DFT results

formula, space group, case, functional, work function [eV]
Ti6WAl5, Cmmm, "(010) surface, 6.2 Å film", r2SCAN, 4.43